the scandium lutetium oxide ScLuO$_3$ (P3m1) ((0001) in-plane biaxial strain of +2.4%, no out-of-plane cell relaxation) was studied in HSE06, where its calculated band gap equals 5.3 eV.